r2SCAN+rVV10 run on OH-covered a-SiO₂ with 4.1 OH sites per nm², reaction O-H* + SiH(NMe2)3 → O-Si(NMe2)3* + H2 (first ligand exchange), lateral cell size 1.45 nm² (remark: one patch of a glass that a learned potential made; charges from the smooth valence density) finished: QTAIM charge on the reacting O atom at the transition state = -1.51 e, QTAIM charge on the reacting Si atom at the transition state = 3.00 e